{"compound": "CuAu-ordered GaAlN2", "space_group": "P-4m2", "method": "HSE06", "calculated minimum direct band gap [eV]": 4.17}